Computed values

## Cs2SnH6 (space group P-3m1)
OFR2 results
electron effective mass: 0.40 m_0

## S (space group C222₁, #20)
rVV10 results
calculated energy gap: 1.55 eV
experiment: S (orthorhombic, Fddd): band gap 2.6 eV

## ordered Ba₀.₈Ca₀.₂Te (space group R3̄m, #166)
PET-OMat-S (machine-learned potential) results
B0: 29 GPa

## Ba₂Zn₂As₂O (space group I4/mmm, #139)
r2SCAN results
B0: 41 GPa

## TlSbF₆ (space group C2/m, #12), biaxial ε∥ = +1%, (001) plane
HSE06+BSE results
exciton binding energy (lowest direct state): 2.446 eV
lowest optically allowed excitonic transition energy: 3.546 eV
index of refraction n at a wavelength of 589 nm accounting for electron-hole attraction: 1.717

## MgPd₂Al (space group Fm3̄m, #225)
HSE06 results
remark: doubtful
average Fermi velocity: 11.33 10⁵ m/s

## Ga₂AlPAs₂ (space group P3m1, #156)
OFR2 results
volume per atom: 21.7 Å3/atom

## Cs₂TiCl₄Br₂ (space group C2/m, #12)
HSE06 results
calculated direct band gap: 3.180 eV

## GeSe (space group Cmcm, #63)
rev-vdW-DF2 results
formation enthalpy: -0.17 eV atom⁻¹
experiment: GeSe (Pnma): formation enthalpy -50.3 kJ/mol, or -0.261 eV/atom (298.15 K, fluorine combustion calorimetry)

## CuGaTe₂ (space group R3̄m, #166)
PET-MAD-S 1.6 (machine-learned potential) results
volume per atom: 22.7 Å3/atom

## ordered PdSi₀.₅Ge₀.₅S₃ (space group Cm, #8)
r²SCAN+rVV10 results
mean bond length at the Ge site for 4-fold coordination: 2.229 angstrom
mean bond length at the Si site for 4-fold coordination: 2.149 angstrom

## MgHfZnGa (space group Pmmm, #47)
SCAN+rVV10 results
volume per atom: 16.9 Å3/atom